* monoclinic HfO2 of space group P21/c doped with La at a 3.12% cation-site fraction and H at a 1.56% anion-site fraction, 0 GPa, Hf31LaO63H quasirandom supercell, single configuration: HSE06 hybrid DFT (remark: not checked against measurements) ε_∞ (mean) 4.27
* transition state for gas-phase oxidative addition of CH3CH2I to CoH(PF3)3 to give CoH(C2H5)I(PF3)3, singlet PES: ωB97X-D3(BJ) bond-breaking C···I distance 2.52 Å, Mayer bond order of the breaking C–I bond 0.59, length of the developing cobalt–carbon bond 2.53 Å, MBO(Co···C) for the bond being formed 0.32, length of the developing cobalt–iodine bond 2.57 Å, MBO(Co···I) for the bond being formed 0.62
* vitreous GeSe2, reaction Se-Se + H2 → Se-H + H-Se of one molecule with one Se-Se bond, at one 2.31 Å bond picked for a low transition state and for a low product, with the attacked Se bonded to 1 Se and 1 Ge, and the leaving Se to 1 Se and 1 Ge at an angle of 100° to the bond: r2SCAN+rVV10 (remark: a learned potential made the glass; other bonds change too; the highest of 2 saddles; a higher saddle may lie on the way) zero-point energy (ZPE) contribution to the transition state energy, referenced to the isolated molecule and the empty glass 0.07 eV
* beta-gallium oxide (C2/m), Be(Ga) defect, Ga tetrahedral site, q = +1, defect density 1e20 cm⁻³, without phonon–carrier scattering, orientation-averaged: r2SCAN + T-matrix and Boltzmann transport (remark: this method missed its lab check on dopants that give free carriers; the defect's scattering is probably a little low) lattice thermal conductivity (LTC) at T = 200 K 20.7 W/(m·K), lattice thermal conductivity (LTC) at T = 400 K 10.8 W/(m·K), lattice thermal conductivity (LTC) at T = 600 K 7.46 W/(m·K)
* dissociation of TaF5* into TaF4* and F* on the Si-terminated TaSi2(10-12) surface precovered with 15.7 Si atoms/nm², in-plane cell area 1.53 nm²: r2SCAN+rVV10//rev-vdW-DF2 (remark: the same calculation in rev-vdW-DF2 missed its lab check on clean surfaces' barriers; the surface itself rearranges; the layer rearranges into a lower form than its reference; an adsorbed state may be short-lived; the layer has a lower arrangement that the search missed; the layer is metastable) forward barrier E_a,fwd, referenced to the adsorbed reactant 0.12 eV
* AlH3(N(CH3)3) on NiAl(100) terminated by aluminum: optB88-vdW//rev-vdW-DF2 (remark: the same calculation in rev-vdW-DF2 missed its lab check on binding energies) G_ads (harmonic), 10 Pa, 200 °C -1.36 eV, G_ads (harmonic), 10 Pa, 300 °C -1.09 eV, G_ads (harmonic), 10 Pa, 400 °C -0.81 eV
* ligand-exchange intermediate for RhHF5(g) + SiH4(g) → RhH2F4(g) + SiH3F(g), quartet, whose only reacting bonds are the old Rh-F and the new Si-F: ωB97X-D3(BJ) (remark: a species has a lower, rearranged form) entropy with respect to the infinitely separated reactants (298 K, 1 bar) -97.7 J/(mol K)
* fivefold site on the (01-12) surface of GaF3, ligand transfer F* + SOCl2 → Cl* + SOFCl, which hands Cl to a top Ga atom (originally bonded to 5 F), surface area of 2.01 nm² per cell: r2SCAN+rVV10 (remark: not checked against measurements) lowest bound-state energy found, referenced to the separated reactants -1.60 eV
* oxidation of the Si-Si bond of SiH2F-SiH3 (Si cluster model) by H2O2(aq) with F⁻(aq), 3 additional explicit water molecules, 1 M preassociated etchant, stepwise oxidation: DLPNO-CCSD(T)/CBS//B3LYP-D4 plus ωB97M-V/SMD solvation (remark: this method missed its lab check) G(reactant complex) − G(separated reactants) at 25 °C 19.2 kJ/mol, ΔG(INT) vs. separated reactants (adduct, 25 °C) 20.2 kJ/mol, ΔG(isolated reactants → TS2) at 25 °C (Si-O formation, Si-Si and O-O cleavage and 2 H transfers in TS2) 44.6 kJ/mol, Gibbs free energy of the product complex relative to the separated reactants at 25 °C -554.3 kJ/mol
* the aqueous cleavage of the Si-N bond of Si(NH2)2(OH)-NHSiH3 (a cluster model of silicon nitride) by water, 4 further explicit waters, in pure water, an alternative to the lowest path found, associative path: ωB97M-V/C-PCM//B3LYP-D4 (remark: this method missed its lab check; ωB97M-V's Si-N barriers are far below those from measured etch rates) Gibbs energy of activation at 25 °C taken as the largest increase from the reactants or any preceding minimum 69.1 kJ/mol
* scission of surface-bound CHCHC into surface-bound C2H2 and a carbon adatom on Rh(100): RPBE//rev-vdW-DF2 (remark: not checked against measurements) reaction energy with each species adsorbed separately -1.07 eV
* Co on Mo's site beside O on S's site in free-standing monolayer 2H-MoS2: dielectric-dependent range-separated hybrid r2SCAN (remark: a charge is only barely stable) favored charge state with the Fermi energy at the gap centre 0.00 e, maximum stable charge state 1 e, most negative stable charge state -2 e
* an O vacancy with 2 N in place of 2 O beside it near the interface of amorphous HfO2 on amorphous In2O3, 1.0 Å into the amorphous HfO2 from interface 1: TASK (remark: one site in one model; involves a charge at which two N have bonded as N2 or its anion; the defect moves or rebonds away from this site; an unsure charge correction; its depth differs with its charge; the same calculation in HSE06 missed its lab check) (+6/+5) charge transition level above the a-In2O3 VBM 1.60 eV
* M-phase (P21/c) HfO2 (-101) film with 8 layers of metal ions and vacuum on both sides, 3 H2O adsorbed on each surface per 35 Å² cell: r2SCAN+rVV10 (remark: not checked against measurements) average bond length of surface OH bridging 3 metal atoms 2.29 Å, average q_Bader of surface OH bound to 3 cations -0.70 e, avg. M–H2O bond length (surface H2O, bound to 1 cation) 2.25 Å, average net charge from Bader analysis of surface H2O coordinated to 1 metal center -0.02 e
* an O vacancy near the interface of amorphous La2O3 on amorphous SiO2, 1.2 Å into the amorphous SiO2 from interface 1, total charge 0, reaction: Si-Si + HF → Si-F + H-Si: r2SCAN+rVV10 (remark: one path at one site in one model; may include a change elsewhere in the stack; the products have a lower arrangement; not checked against measurements) barrier height for the reverse reaction 2.70 eV, energy of the final state relative to the initial state -1.17 eV
* cobalt disilicide (Fm-3m), Be(i) defect: PBEsol on r2SCAN geometries (remark: not checked against measurements) dissolution energy of Be, referenced to bulk Be 0.54 eV